Computed values

## a-InGaO (In:Ga = 3:1), Ga atom (bonded to 5 O; 4.00 Å from the defect) at interstitial H (charge +1; as a hydroxyl; nearest metals Ga at 2.4 Å, In at 2.5 Å, Ga at 2.5 Å, In at 2.6 Å and In at 3.3 Å)
r2SCAN results
remark: not checked against measurements; a learned potential made the glass; without the cell's charged background, about 0.2 eV higher per unit of positive charge; with the core hole its sign may differ
Ga 1s binding energy shift without final-state effects, relative to the Ga average in the defect-free film: -0.05 eV
Ga 1s BE shift (initial state only, same atom, defective minus pristine): 0.03 eV

## amorphous In-Ga-Zn-O (In:Ga:Zn = 1:3:6), Ga atom (bonded to 4 O; 2.56 Å from the defect) at interstitial H (charge -1; as a hydroxyl; nearest metals Zn at 2.4 Å, Zn at 2.5 Å, Zn at 2.6 Å, Ga at 2.6 Å and Zn at 3.0 Å)
r2SCAN results
remark: not checked against measurements; a learned potential made the glass; metals trap two of the electrons, and in HSE06 such forms are almost never as stable as charge +1; includes a lasting rearrangement of the glass; without the cell's charged background, about 0.2 eV higher per unit of positive charge; with the core hole its sign may differ
Ga 1s binding energy shift without final-state effects, relative to the Ga average in the defect-free film: 0.44 eV
Ga 1s BE shift (initial state only, same atom, defective minus pristine): 0.60 eV

## a-InGaZnO4 model prepared by cooling at 270 K/ps, Ga atom (bonded to 4 O; 2.62 Å from the defect) at interstitial H (charge +1; as a hydroxyl; nearest metals Ga at 2.4 Å, Ga at 2.6 Å, In at 2.7 Å, In at 2.8 Å and Ga at 2.9 Å)
r2SCAN results
remark: not checked against measurements; a learned potential made the glass; without the cell's charged background, about 0.2 eV higher per unit of positive charge; with the core hole its sign may differ
Ga 1s binding energy shift without final-state effects, relative to the Ga average in the defect-free film: 0.19 eV
Ga 1s BE shift (initial state only, same atom, defective minus pristine): 0.18 eV

## amorphous In-Ga-Zn-O (In:Ga:Zn = 2:1:1), Ga atom (with a share of the trapped electrons; neighbours O at 1.88, 1.92 and 1.98 Å; nearest metal In at 2.69 Å; 1.51 Å from the defect) at an O vacancy (charge 0; the missing O was bonded to 1 In, 1 Ga and 1 Zn; nearest metals Ga at 1.5 Å, In at 1.9 Å, Zn at 2.5 Å, Ga at 3.4 Å and Zn at 3.5 Å)
r2SCAN results
remark: not checked against measurements; a learned potential made the glass; with the core hole its sign may differ
Ga 1s binding energy shift without final-state effects, relative to the Ga average in the defect-free film: 0.12 eV
Ga 1s BE shift (initial state only, same atom, defective minus pristine): 0.15 eV

## amorphous In-Ga-Zn-O (In:Ga:Zn = 1:3:2), Ga atom (bonded to 4 O; 3.27 Å from the defect) at an O vacancy (charge 0; the missing O was bonded to 2 In and 1 Ga; nearest metals In at 1.6 Å, Ga at 1.9 Å, In at 2.0 Å, Ga at 3.2 Å and Ga at 3.2 Å)
r2SCAN results
remark: not checked against measurements; a learned potential made the glass; with the core hole its sign may differ
Ga 1s binding energy shift without final-state effects, relative to the Ga average in the defect-free film: 0.13 eV
Ga 1s BE shift (initial state only, same atom, defective minus pristine): 0.20 eV

## amorphous Ga2O3, Ga atom (bonded to 5 O; to 4 O without the defect; 3.83 Å from the defect) at an O vacancy holding one H (charge -1; as H on metal; the missing O was bonded to 4 Ga; nearest metals Ga at 1.9 Å, Ga at 2.1 Å, Ga at 2.2 Å, Ga at 2.3 Å and Ga at 3.2 Å)
r2SCAN results
remark: not checked against measurements; a learned potential made the glass; metals trap two of the electrons, and in HSE06 such forms are almost never as stable as charge +1; without the cell's charged background, about 0.2 eV higher per unit of positive charge; with the core hole its sign may differ
Ga 1s binding energy shift without final-state effects, relative to the Ga average in the defect-free film: 0.15 eV
Ga 1s BE shift (initial state only, same atom, defective minus pristine): -0.06 eV

## amorphous In-Ga-Zn-O (In:Ga:Zn = 3:1:2), Ga atom (bonded to 4 O; 2.88 Å from the defect) at interstitial H (charge +1; as a hydroxyl; nearest metals Zn at 2.4 Å, In at 2.5 Å, Ga at 2.6 Å, Ga at 2.9 Å and In at 2.9 Å)
r2SCAN results
remark: not checked against measurements; a learned potential made the glass; includes a lasting rearrangement of the glass; without the cell's charged background, about 0.2 eV higher per unit of positive charge; with the core hole its sign may differ
Ga 1s binding energy shift without final-state effects, relative to the Ga average in the defect-free film: -0.20 eV
Ga 1s BE shift (initial state only, same atom, defective minus pristine): 0.07 eV

## a-GaZnO (Ga:Zn = 5:1), Ga atom (bonded to 5 O; 3.42 Å from the defect) at an O vacancy holding one H (charge -1; as H on metal; the missing O was bonded to 3 Ga; nearest metals Ga at 1.5 Å, Ga at 1.7 Å, Ga at 2.1 Å, Ga at 3.2 Å and Ga at 3.4 Å)
r2SCAN results
remark: not checked against measurements; a learned potential made the glass; metals trap two of the electrons, and in HSE06 such forms are almost never as stable as charge +1; without the cell's charged background, about 0.2 eV higher per unit of positive charge; with the core hole its sign may differ
Ga 1s binding energy shift without final-state effects, relative to the Ga average in the defect-free film: -0.18 eV
Ga 1s BE shift (initial state only, same atom, defective minus pristine): -0.03 eV

## a-GaZnO (Ga:Zn = 1:2), Ga atom (bonded to 4 O; 3.68 Å from the defect) at an O vacancy holding two H (charge +2; as one H on metal and a hydroxyl; the missing O was bonded to 2 Ga and 1 Zn; nearest metals Ga at 1.8 Å, Ga at 1.9 Å, Zn at 2.3 Å, Zn at 2.7 Å and Zn at 3.6 Å)
r2SCAN results
remark: not checked against measurements; a learned potential made the glass; without the cell's charged background, about 0.2 eV higher per unit of positive charge; with the core hole its sign may differ
Ga 1s binding energy shift without final-state effects, relative to the Ga average in the defect-free film: 0.32 eV
Ga 1s BE shift (initial state only, same atom, defective minus pristine): 0.11 eV

## amorphous In-Ga-Zn-O (In:Ga:Zn = 5:1:6), Ga atom (bonded to 4 O; 3.30 Å from the defect) at interstitial H (charge -1; as a hydroxyl; nearest metals Zn at 2.4 Å, Zn at 2.5 Å, In at 2.6 Å, In at 2.6 Å and In at 3.1 Å)
r2SCAN results
remark: not checked against measurements; a learned potential made the glass; it may ionize in a larger cell; metals trap two of the electrons, and in HSE06 such forms are almost never as stable as charge +1; includes a lasting rearrangement of the glass; without the cell's charged background, about 0.2 eV higher per unit of positive charge; with the core hole its sign may differ
Ga 1s binding energy shift without final-state effects, relative to the Ga average in the defect-free film: 0.07 eV
Ga 1s BE shift (initial state only, same atom, defective minus pristine): 0.03 eV

## a-InGaO (In:Ga = 1:1), Ga atom (bonded to 4 O; 3.52 Å from the defect) at an O vacancy holding one H (charge -1; as H on metal; the missing O was bonded to 3 In; nearest metals In at 1.6 Å, In at 2.1 Å, Ga at 3.1 Å, In at 3.5 Å and In at 3.6 Å)
r2SCAN results
remark: not checked against measurements; a learned potential made the glass; it may ionize in a larger cell; metals trap two of the electrons, and in HSE06 such forms are almost never as stable as charge +1; without the cell's charged background, about 0.2 eV higher per unit of positive charge; with the core hole its sign may differ
Ga 1s binding energy shift without final-state effects, relative to the Ga average in the defect-free film: -0.11 eV
Ga 1s BE shift (initial state only, same atom, defective minus pristine): 0.05 eV

## a-InGaO (In:Ga = 1:5), Ga atom (bonded to 4 O; 3.71 Å from the defect) at interstitial H (charge -1; as a hydroxyl; nearest metals Ga at 2.4 Å, Ga at 2.4 Å, In at 2.5 Å, In at 2.6 Å and Ga at 3.0 Å)
r2SCAN results
remark: not checked against measurements; a learned potential made the glass; metals trap two of the electrons, and in HSE06 such forms are almost never as stable as charge +1; without the cell's charged background, about 0.2 eV higher per unit of positive charge; with the core hole its sign may differ
Ga 1s binding energy shift without final-state effects, relative to the Ga average in the defect-free film: -0.23 eV
Ga 1s BE shift (initial state only, same atom, defective minus pristine): -0.04 eV

## amorphous In-Ga-Zn oxide (In:Ga:Zn = 3:2:1), Ga atom (bonded to 4 O; 3.00 Å from the defect) at an O vacancy holding one H (charge -1; as H on metal; the missing O was bonded to 2 In and 2 Ga; nearest metals Ga at 2.0 Å, In at 2.1 Å, In at 2.2 Å, Ga at 2.2 Å and In at 3.5 Å)
r2SCAN results
remark: not checked against measurements; a learned potential made the glass; metals trap two of the electrons, and in HSE06 such forms are almost never as stable as charge +1; without the cell's charged background, about 0.2 eV higher per unit of positive charge; with the core hole its sign may differ
Ga 1s binding energy shift without final-state effects, relative to the Ga average in the defect-free film: -0.04 eV
Ga 1s BE shift (initial state only, same atom, defective minus pristine): -0.02 eV

## amorphous In-Ga-Zn-O (In:Ga:Zn = 4:1:1), Ga atom (neighbours O at 1.82, 1.82, 1.84 and 1.96 Å; nearest metal Zn at 2.95 Å; 2.44 Å from the defect) at interstitial H (charge +1; as a hydroxyl; nearest metals Ga at 2.4 Å, In at 2.7 Å, In at 2.7 Å, Ga at 2.9 Å and Ga at 3.1 Å)
r2SCAN results
remark: not checked against measurements; a learned potential made the glass; without the cell's charged background, about 0.2 eV higher per unit of positive charge; with the core hole its sign may differ
Ga 1s binding energy shift without final-state effects, relative to the Ga average in the defect-free film: 0.26 eV
Ga 1s BE shift (initial state only, same atom, defective minus pristine): 0.54 eV

## a-InGaO (In:Ga = 1:2), Ga atom (bonded to 6 O; 2.51 Å from the defect) at interstitial H (charge +1; as a hydroxyl; nearest metals Ga at 2.5 Å, Ga at 2.5 Å, Ga at 2.7 Å, Ga at 3.3 Å and Ga at 3.5 Å)
r2SCAN results
remark: not checked against measurements; a learned potential made the glass; without the cell's charged background, about 0.2 eV higher per unit of positive charge; with the core hole its sign may differ
Ga 1s binding energy shift without final-state effects, relative to the Ga average in the defect-free film: 0.00 eV
Ga 1s BE shift (initial state only, same atom, defective minus pristine): 0.12 eV

## amorphous In-Ga-Zn-O (In:Ga:Zn = 10:1:1), Ga atom (bonded to 5 O; to 4 O without the defect; 3.84 Å from the defect) at interstitial H (charge -1; as H on metal; nearest metals In at 1.8 Å, In at 2.1 Å, In at 2.8 Å, In at 2.8 Å and In at 2.8 Å)
r2SCAN results
remark: not checked against measurements; a learned potential made the glass; usually not the lowest form at this charge; without the cell's charged background, about 0.2 eV higher per unit of positive charge; with the core hole its sign may differ
Ga 1s binding energy shift without final-state effects, relative to the Ga average in the defect-free film: -0.27 eV
Ga 1s BE shift (initial state only, same atom, defective minus pristine): -0.30 eV